LaRh6Sn4 [P-6m2], Pb substituting for Sn (9-fold site), 1 in 12 / DFT (PBEsol) / substitution energy 1.49 eV
NbAu2 [P6/mmm], Sb-on-Au substitution (Sb_Au), sublattice concentration 1/18 / DFT (r2SCAN) (remark: doubtful) / substitution energy 1.59 eV
Y2Cu3InGa4 [C222], Al-on-Ga substitution (Al_Ga) (site 1 of 3), sublattice concentration 1/12 / PET-OMat-S (machine-learned potential) / substitution energy -0.07 eV
ordered Hg0.75Zn0.25Se [I-42m], Tl-on-Hg substitution (Tl_Hg) (site 2 of 2), sublattice concentration 1/12 / r2SCAN+D3(BJ)-ATM+SOC / substitution energy 0.48 eV
Ge2Bi2Te5 [P1], As-on-Te substitution (As_Te) (site 10 of 10), sublattice concentration 1/20 / DFT (PBEsol) (remark: doubtful) / substitution energy 0.66 eV
LaPdBi2 [C2/m], Sn-on-Bi substitution (Sn_Bi) (4-fold site), sublattice concentration 1/16 / PET-OMAD-S (machine-learned potential) / substitution energy -0.21 eV
ZrSnPtS6 [P3m1], Ta substituting for Zr, 1 in 4 / HSE06+D3(BJ) (remark: doubtful: it includes the strain energy of another functional's geometry) / substitution energy 2.14 eV
WMo3P6As2 [Cm], O-on-P substitution (O_P) (site 2 of 6), sublattice concentration 1/18 / BEEF-vdW (remark: doubtful: it includes the strain energy of another functional's geometry) / substitution energy 0.34 eV
Y3Ge5 [P-62c], Ca-on-Y substitution (Ca_Y), sublattice concentration 1/12 / hybrid DFT (HSE06) (remark: doubtful: it includes the strain energy of another functional's geometry) / substitution energy 1.06 eV
MnFeGe [Pmmn], Al-on-Fe substitution (Al_Fe), sublattice concentration 1/8 / PET-OMat-S (machine-learned potential) / substitution energy 0.24 eV
Ge6Si5C3 [Cm], N-on-C substitution (N_C) (next to 4 Ge), sublattice concentration 1/6 / DFT (r2SCAN) / substitution energy -0.11 eV
MgAuBiTe3 [P21/m], Na-on-Mg substitution (Na_Mg), sublattice concentration 1/4 / PET-MAD-S 1.6 (machine-learned potential) / substitution energy -0.05 eV
InB2P2As [P3m1], Se-on-As substitution (Se_As), sublattice concentration 1/4 / r2SCAN+SOC / substitution energy 1.28 eV
Mg2Si [Fm-3m], Sb substituting for Si, 1 in 16 / DFT (r2SCAN) (remark: doubtful) / substitution energy -0.50 eV
Ca2Zn4Ga3Al [C222], In-on-Ga substitution (In_Ga) (5-fold site), sublattice concentration 1/9 / DFT (r2SCAN) / substitution energy 0.40 eV
Na2TlSbI6 [R3], Ag-on-Na substitution (Ag_Na) (site 1 of 2), sublattice concentration 1/8 / SevenNet-0 (machine-learned potential) / substitution energy 2.21 eV
Cd2ZnTe3 [Cc], I-on-Te substitution (I_Te) (site 2 of 3), sublattice concentration 1/18 / MS1 (remark: doubtful: it includes the strain energy of another functional's geometry) / substitution energy 0.95 eV
V2MoIr [Fm-3m], Ni-on-Ir substitution (Ni_Ir), sublattice concentration 1/8 / DFT (r2SCAN) / substitution energy 1.13 eV
zirconium disilicide (ZrSi2) [C2/c], W-on-Zr substitution (W_Zr), sublattice concentration 1/10 / DFT-LDA (remark: doubtful: it includes the strain energy of another functional's geometry) / substitution energy 2.68 eV
WMoSe3Te [P-3m1], Bi substituting for Te, 1 in 8 / rVV10 / substitution energy 1.39 eV
Hf3Si2 [P4/mbm], Mg substituting for Hf (4-fold site), 1 in 24 / hybrid DFT (HSE06) / substitution energy 1.20 eV
Mo3ReS6Te2 [P1], As-on-S substitution (As_S) (site 6 of 6), sublattice concentration 1/12 / r2SCAN+D3(BJ) / substitution energy 0.79 eV
La3Ni7Cu2 [C2/m], Ag substituting for Ni (6-fold site), 1 in 21 / r2SCAN+rVV10 (remark: doubtful: it includes the strain energy of another functional's geometry) / substitution energy 0.64 eV
titanium monosulphide (TiS) [P-6m2], Cu-on-Ti substitution (Cu_Ti), sublattice concentration 1/18 / PET-MAD-S 1.6 (machine-learned potential) / substitution energy 2.89 eV